Computed values

PET-OMat-S (machine-learned potential) gives Pb2Ni9Ge (P-3m1) an atomic volume of 13.0 Å³/atom.